Computed values

SnLi$_2$Se$_3$ (space group Cc), Sn vacancy | HSE06 | (+2/+1) double donor level above the valence band 0.72 eV | (+2/+1) double donor level below the conduction band 1.49 eV | (+1/0) donor level above the valence band 0.88 eV | donor ionization energy (+1/0) 1.33 eV | (0/−2) transition level above the valence band 1.61 eV | (0/−2) transition level below the conduction band 0.60 eV
MAX-phase GaTa$_2$C, dilute O replacing C | r²SCAN | enthalpy of solution at saturation 2.72 eV | volume difference relative to the pure host -0.1 Å³ per solute atom
Y5Ir2In4 (space group Pbam), (100) surface, ending in Y over In | r²SCAN | E$_{vac}$ − E$_F$ 3.30 eV
BaAu2S2 (space group I41/amd), (101) surface, ending in half a plane of Au over BaS, from the bulk band edges | r2SCAN+rVV10 | E$_{vac}$ − E$_{CBM}$ 2.72 eV